Ga2ZnRh4Li (P4/mmm) | r²SCAN | calculated bandgap energy 0.00 eV
GaAlBAs3 (Cm), (010) surface, 9.4 Å film | PET-OMAD-S (machine-learned potential) | E_surf 0.68 J m⁻²
YB4 (P4/mbm), zirconium-on-yttrium substitution (Zr_Y), 1/8 substitution | r²SCAN | lattice parameter a 7.077 Å | cell parameter along the c axis 4.004 Å | average of the 18 shortest interatomic distances from the doping site 2.795 Å | relative change in mean atomic volume -1.075 %
scheelite-type MoSrO4 | PBEsol+U | calculated maximum bandgap in the neighbourhood of the Fermi energy 3.619 eV | calculated ε(lowest unoccupied) − ε(highest occupied) 3.619 eV
InGeBr3(10-11) (R-3), film thickness 12.2 Å | HSEsol | valence band maximum below the vacuum level 5.62 eV
CdAlIn6Mg8 (I4/mmm) | r²SCAN | electronic density of states near the Fermi level (within about 0.4 eV) 0.352 states/eV per atom | mixing enthalpy with respect to P4/mmm Mg4In3Cd and P4/mmm Mg4In3Al 3.955 meV atom⁻¹
Ru8V5TaSc2 (I4/mmm) | GGA-PBEsol | formation energy -0.33 eV per atom
AgCu7 (P-6m2) | GGA-PBEsol | average volume per atom 12.1 Å³/atom